DFT results

With PET-MAD-S 1.6 (machine-learned potential), we obtain for Na2LiRhH6 [#164] (+1.6% biaxial strain in the (0001) plane) an energy difference ΔE with respect to the unstrained lattice of 1.099 meV atom⁻¹ and an average in-plane stress (tensile positive) of 0.894 GPa.
Calculations on In2AlP2As [#119] (-0.8% biaxial strain in the (001) plane) with GFN1-xTB (tight binding) yield an energy difference ΔE with respect to the unstrained lattice of 0.704 meV atom⁻¹ and an average in-plane stress (tensile positive) of -0.570 GPa.
With PBEsol, we obtain for Mg2CdZnO4 [#115] (+3% biaxial strain in the (001) plane, other dimensions held) an energy difference ΔE with respect to the unstrained lattice of 16.17 meV atom⁻¹ and an average in-plane stress (tensile positive) of 6.788 GPa.
Calculations on Pt5Au [#123] (+2.4% biaxial strain in the (001) plane) with HSE06 (remark: doubtful) yield an energy difference ΔE with respect to the unstrained lattice of 0.202 meV atom⁻¹.
With PET-OMAD-S (machine-learned potential), we obtain for ZrNbV4 [#216] (-1% uniaxial strain along [111]) an energy difference ΔE with respect to the unstrained lattice of 0.141 meV atom⁻¹ and a uniaxial stress (+ tensile, − compressive) of -0.275 GPa.
With PBEsol, we obtain for RbCdIrBr4Cl2 [#5] (+2.4% biaxial strain in the (100) plane) an energy difference ΔE with respect to the unstrained lattice of 2.269 meV atom⁻¹ and an average in-plane stress (tensile positive) of 0.461 GPa.
Calculations on KNa2Au3SbP [#160] (+0.8% biaxial strain in the (0001) plane) with PET-OMat-S (machine-learned potential) yield an energy difference ΔE with respect to the unstrained lattice of 0.374 meV atom⁻¹ and an average in-plane stress (tensile positive) of 0.297 GPa.
Calculations on Bi2GeO5 [#36] (-0.75% biaxial strain in the (100) plane) with r²SCAN yield an energy difference ΔE with respect to the unstrained lattice of 0.558 meV atom⁻¹ and an average in-plane stress (tensile positive) of -0.834 GPa.
Calculations on Ga2Al3P4As [Imm2] (-2.4% biaxial strain in the (010) plane) with PBEsol yield an energy difference ΔE with respect to the unstrained lattice of 13.13 meV atom⁻¹ and an average in-plane stress (tensile positive) of -4.274 GPa.
Calculations on CdMg4S4Se [#119] (-3% biaxial strain in the (110) plane) with r²SCAN yield an energy difference ΔE with respect to the unstrained lattice of 7.681 meV atom⁻¹ and an average in-plane stress (tensile positive) of -1.783 GPa.
Calculations on akimotoite (MgSiO3) [R-3] (+0.75% uniaxial strain along [1-100]) with PBEsol yield an energy difference ΔE with respect to the unstrained lattice of 0.554 meV atom⁻¹ and a uniaxial stress (+ tensile, − compressive) of 2.671 GPa.
With r²SCAN, we obtain for BeCu2BrCl3 [#8] (-1.6% biaxial strain in the (010) plane) an energy difference ΔE with respect to the unstrained lattice of 1.735 meV atom⁻¹ and an average in-plane stress (tensile positive) of -0.833 GPa.
With r²SCAN, we obtain for SrSnV2O8 [#164] (-4.5% biaxial strain in the (11-20) plane, other dimensions held) an energy difference ΔE with respect to the unstrained lattice of 37.19 meV atom⁻¹ and an average in-plane stress (tensile positive) of -9.485 GPa.
With PET-OMat-S (machine-learned potential), we obtain for Mg2CuGaSe4 [#121] (+2.4% uniaxial strain along [110]) an energy difference ΔE with respect to the unstrained lattice of 2.556 meV atom⁻¹ and a uniaxial stress (+ tensile, − compressive) of 1.338 GPa.
Calculations on 27R-SiC (+1.6% biaxial strain in the (0001) plane) with PBEsol yield an energy difference ΔE with respect to the unstrained lattice of 9.522 meV atom⁻¹ and an average in-plane stress (tensile positive) of 8.946 GPa.
Calculations on PtSSe [#12] (-1.2% biaxial strain in the (100) plane) with rev-vdW-DF2 yield an energy difference ΔE with respect to the unstrained lattice of 3.581 meV atom⁻¹ and an average in-plane stress (tensile positive) of -2.224 GPa.